With r²SCAN on HSE06 geometries, we obtain for a Cu substitutional on Zn next to a S substitutional on O in wurtzite OZn (charge +1, spin 1, about Cs symmetry, nucleus: Zn with 4 O at 1.94 to 2.03 Å, 3.03 Å from the atom with the most spin) (remark: another electronic state than HSE06's) an eQV_zz/h (⁶⁷Zn) of 14.0 MHz and an atomic spin population (Voronoi partitioning) of 0.006 electrons.